Calculated properties

Within r2SCAN+U, CoO6RuYb2 (P-1) is found to have a number of electrons in occupied 4d states per Ru atom of 5.7, a normalized first moment of the occupied Ru 4d projected density of states about E_F of -4.81 eV, a number of electrons in occupied 2p states per O atom of 4.9 and a normalized first moment of the occupied O 2p projected density of states about E_F of -4.35 eV.

Within r2SCAN+U, Ca3ZnCoO6 (C2/c) is found to have an average Bader volume per Ca atom of 11.2 Å3, an average Bader volume per Zn atom of 9.9 Å3, an average Bader volume per Co atom of 6.5 Å3 and an average Bader volume per O atom of 12.5 Å3.

AsBiO5Sr (P-1) was studied in r2SCAN, where its B_0 equals 42 GPa.

Within r2SCAN, Ca2MgO6Te (C2/m) is found to have a size of the Mg NMR quadrupolar coupling C_Q of 1.67 MHz, a position of the highest-frequency peak in the magnesium NQR spectrum of 0.443 MHz, a V_zz at the Te nucleus of -0.97 ×10²¹ V/m² and an EFG asymmetry parameter η at the Te site of 0.94.

Within r2SCAN, AgGa4La2Zn3 (P-4m2) is found to have a partial DOS of La 5d states at E_F per eV and La atom of 0.61, a partial DOS of La 4f states at E_F per eV and La atom of 0.084, a partial DOS of Ag 4d states at E_F per eV and Ag atom of 0.077, a partial DOS of Zn 3d states at E_F per eV and Zn atom of 0.014, a partial DOS of Ga 4s states at E_F per eV and Ga atom of 0.040 and a partial DOS of Ga 4p states at E_F per eV and Ga atom of 0.36.

Ba2AgAu2 (Immm) was studied in r2SCAN, where its worst-axis resistivity scaling figure of merit ρ_0 × λ equals 26.9 ×10⁻¹⁶ Ω m².

Cl8H2OsRb (P-1) was studied in r2SCAN+rVV10 shifted to the HSE06 gap, where its refractive index at 589 nm in a direction 41° from the b axis equals 2.16, its n(589 nm) at 35° from c equals 2.23 and its refractive index at 589 nm in a direction 20° from the a axis equals 2.36.

Within r2SCAN shifted to the HSE06 gap with spin–orbit coupling, Cs3K2AgBi2 (R-3m) is found to have a computed E_onset − E_g of 0.47 eV, a direct absorption edge (α = 10 μm⁻¹) of 1.75 eV, an α at 589 nm (direct transitions only) of 28 per μm and an ideal solar conversion efficiency of a 0.5 micron thick PV cell without phonon-assisted absorption of 15.9 %.